Calculated properties

compound & space group & system & theory & remark & apparent carrier concentration from the magnitude of the mean Hall coefficient at 295 K [×10²² cm⁻³] & Hall mobility at 295 K normalized to a 1 nm mean free path [cm²/Vs] \\
\hline
InAg2La & Fm-3m & r2SCAN structure & PBEsol + Boltzmann transport with a constant mean free path & the same calculation in r2SCAN missed its lab check; the lattice has imaginary phonons at 295 K in one or more functionals & 1.56 & 2.17 \\
molybdenum borocarbide (Mo2BC) & Cmcm & r2SCAN structure, axes c < a < b & LAK + Boltzmann transport with a constant mean free path & the same calculation in r2SCAN missed its lab check; the lattice has imaginary phonons at 295 K in one or more functionals; so anisotropic that a polycrystal's value can lie far from the mean & 3.26 & 1.72 \\
zirconium carbosulfide MAX phase & - & r2SCAN structure & PBEsol + Boltzmann transport with a constant mean free path & the same calculation in r2SCAN missed its lab check; so anisotropic that a polycrystal's value can lie far from the mean & 0.330 & 6.37 \\
BaIrP & P213 & r2SCAN structure & r²SCAN + SOC + Boltzmann transport with a constant mean free path & the same calculation in r2SCAN missed its lab check & 0.686 & 2.22 \\
Al4Li9 & C2/m & r2SCAN structure, axes b < c < a & HSE06 + Boltzmann transport with a constant mean free path & the same calculation in r2SCAN missed its lab check & 8.47 & 0.341 \\
IrGe4 & P3121 & r2SCAN structure & PBEsol + Boltzmann transport with a constant mean free path & the same calculation in r2SCAN missed its lab check; so anisotropic that a polycrystal's value can lie far from the mean & 0.352 & 4.82 \\
AlTi3C & Pm-3m & r2SCAN structure & PBEsol + Boltzmann transport with a constant mean free path & the same calculation in r2SCAN missed its lab check; the lattice has imaginary phonons at 295 K in one or more functionals & 2.94 & 1.31 \\
Pd2As & Cmc21 & r2SCAN structure, axes a < c < b & LAK + Boltzmann transport with a constant mean free path & the same calculation in r2SCAN missed its lab check & 3.07 & 0.808 \\
Be5Hf & P6/mmm & r2SCAN structure & r²SCAN + Boltzmann transport with a constant mean free path & this method missed its lab check & 1.15 & 2.98 \\
1T-nickel ditelluride & - & r2SCAN structure & PBEsol + Boltzmann transport with a constant mean free path & the same calculation in r2SCAN missed its lab check; without dispersion, so weakly bound layers or chains may lie too far apart & 4.22 & 1.09 \\
CaPdSn & Pnma & r2SCAN structure, axes b < a < c & LAK + Boltzmann transport with a constant mean free path & the same calculation in r2SCAN missed its lab check & 3.05 & 1.02 \\
Ir2BaSi2 & P21/c & r2SCAN structure, axes b < c < a & r²SCAN + Boltzmann transport with a constant mean free path & this method missed its lab check; the bands' parts of the mean Hall coefficient nearly cancel, so unequal scattering could change even its sign; so anisotropic that a polycrystal's value can lie far from the mean & 1.90 & 0.925 \\
Al4Ba7Ge9 & Fmm2 & r2SCAN structure, axes c < a < b & HSE06 + Boltzmann transport with a constant mean free path & the same calculation in r2SCAN missed its lab check; so anisotropic that a polycrystal's value can lie far from the mean & 0.878 & 1.13 \\
PtBaSi3 & I4mm & r2SCAN structure & r²SCAN + Boltzmann transport with a constant mean free path & this method missed its lab check & 3.47 & 1.08 \\
Rh3LuB2 & P6/mmm & r2SCAN structure & PBEsol + Boltzmann transport with a constant mean free path & the same calculation in r2SCAN missed its lab check; may not be converged; so anisotropic that a polycrystal's value can lie far from the mean & 4.72 & 1.05 \\
Pd2Ca5 & C2/c & r2SCAN structure, axes b < c < a & HSE06 + Boltzmann transport with a constant mean free path & the same calculation in r2SCAN missed its lab check & 1.62 & 1.57 \\